First-principles data

- Mo_i in amorphous Y2O3, ground-state site in each structural model, averaged over models: DD-PBE0 on r2SCAN geometries (remark: not checked against measurements; a learned potential made the glass; an electronic state is unsure) trap level E_t − E_v (+2/+3) 4.09 eV, trap level E_t − E_v (+1/+2) 4.15 eV
- rhombohedral Sb2Te3 [R-3m], platinum at the antimony position (PtSb): r2SCAN+rVV10 with HSE06 band edges (remark: an unsure finite-size correction; spin-orbit coupling matters here, and is left out; less sure for a partly filled d or f shell; a lower state may be missing; this method missed its lab check) trap level E_t − E_v (−1/+1) 0.18 eV, trap depth E_c − E_t (−1/+1) 0.26 eV
- C [Fd-3m], carbon interstitial neighboring an arsenic substitutional (C_{i}–As_{C}), lowest-energy structure taken separately for each charge: DD-r2SCAN (remark: the spin is unsure) trap level E_t − E_v (0/+1) 1.54 eV, dε(+1/0)/dP, referenced to the VBM -2 meV/GPa, d(E_C − E_T)/dp, +1/0 level 8 meV/GPa
- Al8SbAs7 [F-43m], interstitial magnesium (Mg_{i}), ordered phase of the alloy: r2SCAN with HSE06 band edges (remark: a lower state may be missing; the guest may have taken a host atom's site) trap level E_t − E_v (0/+2) 1.42 eV, trap depth E_c − E_t (0/+2) 0.23 eV
- InAl3P4 [P-43m], niobium at the aluminum position (NbAl), ordered phase of the alloy: r2SCAN with HSE06 band edges (remark: less sure for a partly filled d or f shell; the host's gap may be too narrow) trap level E_t − E_v (+1/+2) 0.41 eV, trap depth E_c − E_t (+1/+2) 1.99 eV, trap level E_t − E_v (0/+1) 1.11 eV, trap depth E_c − E_t (0/+1) 1.29 eV
- rutile SnO2, rhodium at the tin position (RhSn), M_tot = 2 μ_B at q = +1, M_tot = 1 μ_B at q = 0: HISS (remark: this method missed its lab check) trap level E_t − E_v (0/+1) 1.13 eV, trap depth E_c − E_t (0/+1) 2.92 eV
- Ga7AlAs8 [F-43m], lithium at the aluminum position (LiAl), ordered phase of the alloy: HSE (remark: spin-orbit coupling matters here, and is left out; may be too deep) trap level E_t − E_v (−2/−1) 0.35 eV, trap depth E_c − E_t (−2/−1) 1.13 eV
- zinc-blende GaAs [F-43m], O on As's site next to a vacancy of As, net spin 1 μB at charge -1 and 0 μB at charge -2, in a metastable form at charge -1: r²SCAN (remark: one charge is never the lowest (negative U); the same atoms are lower as another defect; this method missed its lab check) trap level E_t − E_v (−2/−1) 0.83 eV, trap depth E_c − E_t (−2/−1) 0.13 eV
- bixbyite In2O3 [Ia-3], Ag on In's site, on the In site with 6 O neighbours at a mean 2.19 Å, net spin 1 μB at charge +1 and 0 μB at charge 0, in a metastable form at charge +1: HISS (remark: this method missed its lab check) trap level E_t − E_v (0/+1) 1.02 eV, trap depth E_c − E_t (0/+1) 2.52 eV
- monoclinic ZrO2 [P21/c], Au on Zr's site, net spin 1 μB at charge -2 and 0 μB at charge -3, in a metastable form at charge -2: HISS (remark: it has rearranged away from the named sites; this method missed its lab check) trap level E_t − E_v (−3/−2) 3.69 eV, trap depth E_c − E_t (−3/−2) 2.45 eV
- 4H-SiC, chlorine at the carbon position neighboring arsenic at the silicon position (ClC–AsSi), on the hexagonal C and hexagonal Si sites, net moment 1 μB at charge +1 and 0 μB at charge 0: DD-r2SCAN (remark: depends on the cell's size) trap level E_t − E_v (0/+1) 2.73 eV, trap depth E_c − E_t (0/+1) 0.78 eV
- an extra W atom in organosilicate glass (SiCOH) with two methyl groups to three Si, mean over cells' lowest sites: PBEsol on r2SCAN geometries (remark: not checked against measurements; the glass is a bond-switching model) trap level E_t − E_v (+1/+2) 1.20 eV
- Fe on Hf's site in free-standing monolayer 1T-HfSe2: rev-vdW-DF2 (remark: such values missed their lab check) trap level E_t − E_v (−2/−1) 0.76 eV, trap depth E_c − E_t (−2/−1) -0.19 eV, defect level ε(-1/-2) with respect to the vacuum level -4.93 eV
- In3AlAs4 [P-43m], calcium at the aluminum position (CaAl), ordered phase of the alloy: DD-RSH-CAM (remark: spin-orbit coupling matters here, and is left out; may be too deep; not converged with the cell's size; this method missed its lab check) trap level E_t − E_v (−1/0) 0.04 eV, trap depth E_c − E_t (−1/0) 1.11 eV
- B4 ZnO, tin at the zinc position neighboring silver at the zinc position (SnZn–AgZn), lowest-energy structure taken separately for each charge: HSE (remark: not checked against measurements) trap level E_t − E_v (+1/+2) 0.41 eV, dε(+2/+1)/dP, referenced to the VBM -9 meV/GPa, d(E_C − E_T)/dp, +2/+1 level 25 meV/GPa
- luzonite Ga3AlAs4 [P-43m], Bi on Al's site, an ordered alloy: DD-RSH-CAM (remark: spin-orbit coupling matters here, and is left out) trap level E_t − E_v (+1/+2) 0.53 eV, trap depth E_c − E_t (+1/+2) 1.36 eV, trap level E_t − E_v (0/+1) 1.01 eV, trap depth E_c − E_t (0/+1) 0.88 eV
- BiSbTe3 [P2/m], Nb on Sb's site, an ordered alloy: DD-RSH-CAM (remark: an unsure finite-size correction; spin-orbit coupling matters here, and is left out; less sure for a partly filled d or f shell; a charge may not be stable; this method missed its lab check) trap level E_t − E_v (+1/+2) 0.01 eV, trap depth E_c − E_t (+1/+2) 0.46 eV, trap level E_t − E_v (0/+1) 0.15 eV, trap depth E_c − E_t (0/+1) 0.32 eV, trap level E_t − E_v (−1/0) 0.41 eV, trap depth E_c − E_t (−1/0) 0.06 eV
- tetragonal BaTiO3, manganese at the titanium position (MnTi): DD-RSH-CAM (remark: the perfect host is probably unstable at 0 K; less sure for a partly filled d or f shell; a charge may not be stable; this method missed its lab check) trap level E_t − E_v (0/+1) 0.98 eV, trap depth E_c − E_t (0/+1) 3.34 eV, trap level E_t − E_v (−1/0) 1.21 eV, trap depth E_c − E_t (−1/0) 3.10 eV
- zinc-blende GaP [F-43m], Te on P's site next to a vacancy of P, in its lowest form at each charge: r²SCAN (remark: not checked against measurements) trap level E_t − E_v (0/+2) 0.53 eV, dε(+2/0)/dP, referenced to the VBM -51 meV/GPa, d(E_C − E_T)/dp, +2/0 level 32 meV/GPa
- alpha-quartz SiO2 [P3_221], zirconium at the silicon position neighboring sulfur at the oxygen position (ZrSi–SO), spin state with total moment 0 μB for defect charge +2 and 1 μB for defect charge +1, metastable form of the defect at charge +1: HISS (remark: it has rearranged away from the named sites; this method missed its lab check) trap level E_t − E_v (+1/+2) 2.19 eV, trap depth E_c − E_t (+1/+2) 6.79 eV
- substrate-free 1L 2H-WS2 with one Ta adatom: r2SCAN+rVV10 with spin–orbit coupling (remark: such values missed their lab check) trap level E_t − E_v (+1/+2) -0.91 eV, trap depth E_c − E_t (+1/+2) 2.62 eV, defect level ε(+2/+1) with respect to the vacuum level -6.63 eV
- wurtzite AlN [P63mc], Ca on Al's site next to a vacancy of N, in its lowest form at each charge: DD-r2SCAN (remark: not checked against measurements) trap level E_t − E_v (+1/+2) 1.87 eV, dε(+2/+1)/dP, referenced to the VBM -11 meV/GPa, d(E_C − E_T)/dp, +2/+1 level 55 meV/GPa
- HfZrO4 [Pc], yttrium at the hafnium position neighboring tungsten at the hafnium position (YHf–WHf), ordered alloy, lowest-energy configuration for each charge state: DD-r2SCAN (remark: not checked against measurements) trap level E_t − E_v (0/+1) 3.55 eV, dε(+1/0)/dP, referenced to the VBM 3 meV/GPa, d(E_C − E_T)/dp, +1/0 level 10 meV/GPa
- B-Nb2O5 [C2/c], Cu on Nb's site: HSE (remark: less sure for a partly filled d or f shell; a charge may not be stable; the host's gap is unsure; this method missed its lab check) trap level E_t − E_v (−4/−3) 4.04 eV, trap depth E_c − E_t (−4/−3) 0.04 eV
- alpha-Al2O3 [R-3c], C on O's site next to Si on Al's site, in its lowest form at each charge: r²SCAN (remark: not checked against measurements) trap level E_t − E_v (0/+1) 2.34 eV, dε(+1/0)/dP, referenced to the VBM 1 meV/GPa, d(E_C − E_T)/dp, +1/0 level 48 meV/GPa
- galena (PbS) [Fm-3m], interstitial Si: r2SCAN+rVV10 with HSE06 band edges + a hydrogenic model with r2SCAN's band mass (remark: a lower state may be missing; spin-orbit coupling matters here, and is left out; this method missed its lab check) trap level E_t − E_v (+1/+2) 0.80 eV, trap depth E_c − E_t (+1/+2) 0.00 eV, trap level E_t − E_v (0/+1) 0.80 eV, trap depth E_c − E_t (0/+1) 0.00 eV
- cubic La2O3 [Ia-3], B on O's site: r2SCAN with HSE06 band edges (remark: r2SCAN misplaces the host's 4f levels; an unsure finite-size correction; the host's gap may be too narrow) trap level E_t − E_v (+4/+5) 2.45 eV, trap depth E_c − E_t (+4/+5) 2.47 eV
- Si2CN4 [Aea2], rhenium at the silicon position (ReSi): r2SCAN with HSE06 band edges (remark: spin-orbit coupling matters here, and is left out; less sure for a partly filled d or f shell; the carriers may be the host's own; a charge may not be stable; the host's gap may be too narrow) trap level E_t − E_v (−2/−1) 4.38 eV, trap depth E_c − E_t (−2/−1) 1.39 eV
- zinc-blende ZnSe [F-43m], interstitial Se, net spin 1 μB at charge +1 and 0 μB at charge 0: HISS (remark: this method missed its lab check) trap level E_t − E_v (0/+1) 0.53 eV, trap depth E_c − E_t (0/+1) 2.33 eV
- zinc-blende AlP [F-43m], interstitial Li: r2SCAN with HSE06 band edges + a hydrogenic model with r2SCAN's band mass (remark: a lower state may be missing) trap level E_t − E_v (0/+1) 2.23 eV, trap depth E_c − E_t (0/+1) 0.05 eV
- InGaZnO4 [P2/m], gallium vacancy neighboring aluminum at the gallium position (VGa–AlGa), no cation disorder, net spin moment 0 μB in charge state -1 and 1 μB in charge state -2, charge state -1 being a metastable configuration: HISS (remark: one charge is never the lowest (negative U); this method missed its lab check) trap level E_t − E_v (−2/−1) 1.80 eV, trap depth E_c − E_t (−2/−1) 2.25 eV
- Ga3AlP4 [P-43m], cadmium at the gallium position (CdGa), ordered phase of the alloy: HSE (remark: may be too deep; not checked against measurements) trap level E_t − E_v (−1/0) 0.30 eV, trap depth E_c − E_t (−1/0) 1.99 eV